Simulation summary

crystal; system; functional; remark; smallest Cu-Al spacing around the Cu solute [Å]; smallest Cu-Si spacing around the Cu solute [Å]; smallest Cu-Ni spacing around the Cu solute [Å]; smallest Cu-C spacing around the Cu solute [Å]; Bader partial charge of the Cu impurity atom [e]; Hirshfeld-projected local moment on the Cu impurity atom [μ_B]
Cu substituting for Ni at the coincidence interface of NiAl(110) with Si-terminated 3C-SiC(111); most stable site, one solute atom per 1.16 nm², matched at 10:14 surface cells, rotated by 10.9°, SiC strained by 1.4% and -0.6%; r2SCAN meta-GGA; an idealized interface, with no sites tried inside the SiC; 2.49; 2.65; 2.75; 3.13; -0.84; 0.00